Calculated properties

triclinic niobium vanadium oxide (Nb₂VO₇) in P1; r2SCAN+U+rVV10; ρ 4.40 g cm⁻³; energy relative to the most stable decomposition products 27 meV per atom
Sn3SiO5 in Pmc21; r2SCAN+rVV10; ρ 5.65 g cm⁻³; energy relative to the most stable decomposition products 53 meV per atom; E_coh per atom 5.22 eV per atom
orthorhombic zirconium tantalum nitride (ZrTaN₃) in Ibca; r2SCAN; ρ 8.48 g cm⁻³; energy relative to the most stable decomposition products -16 meV per atom; E_coh per atom 7.14 eV per atom
WMo2N in P21/m; r2SCAN; ρ 12.50 g cm⁻³; energy relative to the most stable decomposition products 37 meV per atom; E_coh per atom 6.24 eV per atom; DOS at the Fermi level 0.42 per eV per atom
monoclinic iron scandium ruthenium telluride (FeSc₂RuTe₆) in Pm; r2SCAN+rVV10; ρ 6.32 g cm⁻³; energy relative to the most stable decomposition products 143 meV per atom; E_coh per atom 4.23 eV per atom; DOS at the Fermi level 0.32 per eV per atom
PdNbO4 in C2/c, no spin; r2SCAN; ρ 5.75 g cm⁻³; E_coh per atom 5.49 eV per atom; DOS at the Fermi level 0.151 per eV per atom
orthorhombic yttrium boride (Y₄B) in Pmma; r2SCAN; ρ 4.44 g cm⁻³; energy relative to the most stable decomposition products 28 meV per atom; E_coh per atom 4.69 eV per atom; DOS at the Fermi level 0.72 per eV per atom
monoclinic niobium telluride (Nb₂Te₅) in P2₁/m; r2SCAN+rVV10; ρ 7.04 g cm⁻³; energy relative to the most stable decomposition products 10 meV per atom; E_coh per atom 4.20 eV per atom; DOS at the Fermi level 0.16 per eV per atom
orthorhombic tungsten nickel phosphide (WNi₃P₅) in Pmn2₁; r2SCAN+rVV10; ρ 7.18 g cm⁻³; energy relative to the most stable decomposition products 103 meV per atom; E_coh per atom 4.93 eV per atom; DOS at the Fermi level 0.29 per eV per atom
orthorhombic zirconium tungsten oxide (ZrWO₄) in Pmn2₁; r2SCAN; ρ 7.83 g cm⁻³; energy relative to the most stable decomposition products 102 meV per atom; E_coh per atom 6.99 eV per atom
triclinic La₂SbO₅ in P1̄; r2SCAN+rVV10; ρ 6.88 g cm⁻³; energy relative to the most stable decomposition products 68 meV per atom; E_coh per atom 6.18 eV per atom
Ni2Pd2Au in I4/mmm; r2SCAN; ρ 12.72 g cm⁻³; energy relative to the most stable decomposition products 36 meV per atom; E_coh per atom 4.20 eV per atom; DOS at the Fermi level 0.60 per eV per atom
orthorhombic calcium magnesium oxide (Ca₂MgO₃) in Cmc2₁; r2SCAN; ρ 3.26 g cm⁻³; energy relative to the most stable decomposition products 55 meV per atom; E_coh per atom 5.48 eV per atom
tetragonal Hf-V-Au compound Hf₂VAu in I4/mmm; r2SCAN; ρ 13.29 g cm⁻³; energy relative to the most stable decomposition products 139 meV per atom; E_coh per atom 5.41 eV per atom; DOS at the Fermi level 0.88 per eV per atom
orthorhombic IrAsO₅ in P2₁2₁2; r2SCAN+rVV10; ρ 8.04 g cm⁻³; energy relative to the most stable decomposition products 61 meV per atom; E_coh per atom 4.56 eV per atom; DOS at the Fermi level 0.23 per eV per atom
monoclinic InAlSe₂S in C2/m; r2SCAN+rVV10; ρ 4.57 g cm⁻³; E_coh per atom 3.86 eV per atom
orthorhombic neodymium palladium hydride (NdPd₃H₄) in Imm2; HSE06+D3; ρ 9.28 g cm⁻³
CoWO4(CO2) in Pc; r2SCAN+U; ρ 5.30 g cm⁻³; energy relative to the most stable decomposition products 53 meV per atom
monoclinic HfIrSiTe₆ in P2/m; r2SCAN+rVV10; ρ 7.11 g cm⁻³; energy relative to the most stable decomposition products 52 meV per atom; E_coh per atom 4.26 eV per atom; DOS at the Fermi level 0.19 per eV per atom
cubic sodium chromium telluride (NaCrTe₂) in Fd3̄m; r2SCAN+rVV10; ρ 5.38 g cm⁻³; energy relative to the most stable decomposition products 32 meV per atom; E_coh per atom 3.19 eV per atom
triclinic ZnGeF₄ in P1̄; r2SCAN; ρ 4.23 g cm⁻³; energy relative to the most stable decomposition products 35 meV per atom; E_coh per atom 3.86 eV per atom
Cr2GeB in P63/mmc; r2SCAN; ρ 6.70 g cm⁻³; energy relative to the most stable decomposition products 248 meV per atom; E_coh per atom 4.23 eV per atom; DOS at the Fermi level 0.49 per eV per atom
triclinic V-Fe-Sn compound V₃Fe₃Sn₄ in P1̄; r2SCAN; ρ 7.55 g cm⁻³; energy relative to the most stable decomposition products 92 meV per atom; E_coh per atom 4.11 eV per atom; DOS at the Fermi level 0.42 per eV per atom
triclinic silver zirconium niobium sulfide (Ag₃ZrNbS₅) in P1̄; r2SCAN+rVV10; ρ 5.58 g cm⁻³; energy relative to the most stable decomposition products 15 meV per atom; E_coh per atom 4.70 eV per atom; DOS at the Fermi level 0.07 per eV per atom
rhombohedral nickel palladium oxide (NiPd₂O₃) in R3̄m; r2SCAN+U; ρ 7.53 g cm⁻³; energy relative to the most stable decomposition products 258 meV per atom; DOS at the Fermi level 0.41 per eV per atom
monoclinic LiB₂H₇ in C2; r2SCAN; ρ 0.66 g cm⁻³; energy relative to the most stable decomposition products 58 meV per atom; E_coh per atom 3.24 eV per atom
Co4Pd6Pt4Be in I4/mmm; PBEsol; ρ 13.97 g cm⁻³; energy relative to the most stable decomposition products 48 meV per atom; DOS at the Fermi level 1.32 per eV per atom
tetragonal Mn-Fe-Pt compound MnFe₂Pt in P4/mmm; r2SCAN; ρ 10.91 g cm⁻³; energy relative to the most stable decomposition products 165 meV per atom; E_coh per atom 4.77 eV per atom; DOS at the Fermi level 0.59 per eV per atom
trigonal nickel zirconium sulfide (Ni₂ZrS₄) in P3m1; r2SCAN+rVV10; ρ 4.58 g cm⁻³; energy relative to the most stable decomposition products 36 meV per atom; E_coh per atom 5.04 eV per atom; DOS at the Fermi level 0.07 per eV per atom
triclinic RbSrSi₂NH₆F₂₂ in P1; r2SCAN; ρ 2.44 g cm⁻³; energy relative to the most stable decomposition products 13 meV per atom; E_coh per atom 3.84 eV per atom
triclinic NbOF in P1̄; r2SCAN; ρ 5.33 g cm⁻³; energy relative to the most stable decomposition products 136 meV per atom; E_coh per atom 6.10 eV per atom
Y2TiAl in P3; r2SCAN; ρ 4.32 g cm⁻³; energy relative to the most stable decomposition products 70 meV per atom; E_coh per atom 4.33 eV per atom; DOS at the Fermi level 0.95 per eV per atom